Computed values

Mg5Zn2AlSbTe7 in Pmm2, carriers: holes; DFT-HSE06 (remark: or more); HSE06-calculated hole mass mh along the highest-mass direction: 50 m_0
In3PS3 in Pmn21; DFT-HSE06 (remark: or more); HSE06-calculated hole mass mh along the highest-mass direction: 50 m_0